DFT results

Ni4AgCuSn2 (R-3m), +0.75% uniaxial strain along [0001]
functional: DFT-PBE
volume: 14.4 Å³/atom